DFT results

At the r2SCAN ΔSCF on r2SCAN+rVV10 geometries level, a surface Ru atom (bonded to 6 Al and 4 Ru, and to O of the adsorbate; level with the adsorbate-free surface's top heavy atom) beside intact adsorbed acetic acid on bare RuAl(110) (coverage 1.00 per nm²) (remark: its lab check passed, but had no case like this; its calibration, in a metal, may not carry over) shows a core-level Ru 3d5/2 binding energy (from the Fermi level, calibrated to one measured line) of 278.64 eV.

At the r2SCAN ΔSCF on r2SCAN+rVV10 geometries level, a surface Ru atom (bonded to H, O and 9 Ru; 1.1 Å below the adsorbate-free surface's top heavy atom) beside the adsorbed product of the step NH3 → NH2* + H* (NH3 dissociates at a bond to H) on (2×2)-O_hcp/Ru(0001) at θ_O = 0.25 (adsorbate coverage of 0.99 per nm²) (remark: the product may have lower forms) shows a core-level Ru 3d5/2 binding energy (from the Fermi level, calibrated to one measured line) of 280.08 eV, a core-level Ru 3d5/2 binding-energy shift (relative to the substrate's own line) of 0.08 eV, an initial-state part of the Ru 3d5/2 shift (relative to the substrate's own line) of 0.16 eV and a final-state (screening) part of the Ru 3d5/2 shift (relative to the substrate's own line) of -0.08 eV.